Simulation summary

r²SCAN predicts that Cl_O in amorphous In-Ga oxide (In:Ga = 1:1) (mean over sites) (remark: a learned potential made the glass; not checked against measurements; the sites that gave a value needn't be typical) has a Fermi level, counted upwards from the conduction band minimum, at which the ion takes two electrons and parts into a neutral O vacancy and a distant ion (charge +1) of 0.80 eV.
HSE06 (relaxed in HSE06) gives fluorine substituting for oxygen in amorphous indium gallium zinc oxide (In:Ga:Zn = 4:2:3) (at an O site originally bonded to In at 2.07 Å, In at 2.10 Å, In at 2.17 Å) (remark: a learned potential made the glass; not checked against measurements; one site in one model) a Fermi level, counted upwards from the conduction band minimum, at which the ion takes two electrons and parts into a neutral O vacancy and a distant ion (charge +1) of 0.62 eV.
HSE06 (relaxed in HSE06) gives F occupying the oxygen site in underdense a-InGaZnO4 (ρ = 5.53 g cm⁻³) (at an O site originally bonded to Zn at 1.96 Å, In at 2.05 Å, In at 2.07 Å) (remark: a learned potential made the glass; not checked against measurements; one site in one model) a Fermi level, counted upwards from the conduction band minimum, at which the ion takes two electrons and parts into a neutral O vacancy and a distant ion (charge +1) of 0.25 eV.
r²SCAN predicts that F_O in amorphous In-Zn oxide (In:Zn = 2:1) (at an O site originally bonded to In at 2.04 Å, In at 2.05 Å, In at 2.11 Å) (remark: a learned potential made the glass; not checked against measurements; one site in one model) has a Fermi level, counted upwards from the conduction band minimum, at which the ion takes two electrons and parts into a neutral O vacancy and a distant ion (charge +1) of 0.50 eV.